DFT results

Q: What does DFT-r2SCAN give for Ba4Ir3O10 (P21/c)?
A: The bulk elastic modulus is 111 GPa.